Computed values

rhombohedral Y4GeS3(01-15) slab [R-3m] by r²SCAN+rVV10 -> electron work function 3.29 eV
Nb2O3 [C2/c], interstitial H by DFT-r2SCAN -> binding energy of an extra hydrogen atom to the host lattice -0.73 eV, volume change on inserting one H atom 2.4 Å^3, change in total magnetic moment of the cell on adding one H atom 0.00 μB
monoclinic La4GaI5 [C2/m] by r²SCAN+rVV10 -> crystal density 5.42 g/cm3, E_compound − E_competing phases 11 meV atom⁻¹, cohesive energy Ec 4.15 eV atom⁻¹, DOS(EF) 0.54 per eV per atom
hexagonal GdPt2In(10-12) slab [P63/mmc] by RPBE -> Ead of H using RPBE -0.24 eV, CH3 adsorption energy (RPBE) 0.67 eV, DFT-RPBE adsorption energy of atomic hydrogen minus that of CH3 -0.90 eV
orthorhombic VMnGa5 [Cmmm] by DFT-r2SCAN -> modulus of rigidity (G) 70 GPa, Young's modulus 172 GPa
Pb5Hf3Ti2O15 [Cm] by DFT-r2SCAN -> crystal density 9.25 g/cm3, E_compound − E_competing phases 23 meV atom⁻¹, cohesive energy Ec 6.07 eV atom⁻¹
triclinic La8NbV7O32 [P1] by DFT-HSE06 -> crystal density 5.11 g/cm3, E_compound − E_competing phases 38 meV atom⁻¹
Zn3WN4 [Pmn21], Ge on N's site by r²SCAN, against HSE06's band edges -> donor ionization energy ΔED from the conduction band edge 2.34 eV, acceptor transition level relative to the valence band maximum 2.15 eV, trap depth of the deepest defect level, relative to the nearest band edge 1.70 eV